When the fourth transition state in the aqueous cleavage of the Ti-N bond of Ti(OH)3-NHTi(OH)3 (a cluster model of the oxidised surface of a nitride of Ti) by HO2⁻ (keeping its O-O bond) (3 further explicit waters, etchant at 1 mol/L, a path on which the metal first binds the new group; at this point: Ti-N breaks) is calculated with B3LYP-D4/C-PCM, the Ti-N distance (bond to the leaving group) is 2.980 Å and the magnitude of the imaginary frequency is 85 cm-1.
We ran B3LYP-D4/C-PCM on the third transition state in the aqueous cleavage of the Ti-N bond of TiF3-NH2 (a cluster model of the oxidised surface of a nitride of Ti) by H3PO4 (3 further explicit waters, etchant at 1 mol/L, a path on which the metal first binds the new group; at this point: Ti-N breaks and H transfer) and found that its Ti-N distance (bond to the leaving group) is 2.820 Å and its magnitude of the imaginary frequency is 134 cm-1.
We ran ωB97X-D3(BJ) on the transition state of the gas-phase protolysis Ti(N(CH3)2)2Cl2 + CH3OH → Ti(N(CH3)2)(CH3O)Cl2 + HN(CH3)2 (singlet path) and found that its Ti-N distance (breaking bond) is 2.04 Å, its Ti-N Mayer bond order (breaking bond) is 0.77, its H-O distance (breaking bond) is 1.12 Å, its H-O Mayer bond order (breaking bond) is 0.61, its Ti-O distance (forming bond) is 2.13 Å and its Ti-O Mayer bond order (forming bond) is 0.51.